H:Si(100)-2×1 with both atoms of every dimer singly terminated, reaction Si-H* + BCl3 → Si-Cl* + BHCl2 (ligand's swap with surface hydrogen), computational cell spanning 1.18 nm^2 | r2SCAN+rVV10 | length of the new silicon–chlorine bond in the reaction product: 2.08 Å
reaction Co(Cp)* → Co(cyclo[CCHCHCHCH])* + H* on Co/Si-terminated CoSi2(110) | harmonic transition-state theory on r2SCAN+rVV10//rev-vdW-DF2 (remark: the same calculation in rev-vdW-DF2 missed its lab check on barriers) | log10(kf/s⁻¹) at 200 °C: 4.1 | log10(kf/s⁻¹) at 300 °C: 5.8 | log10(kf/s⁻¹) at 400 °C: 7.0 | log10 of the backward rate constant in site⁻¹ s⁻¹ at 300 °C and unit coverages: 6.0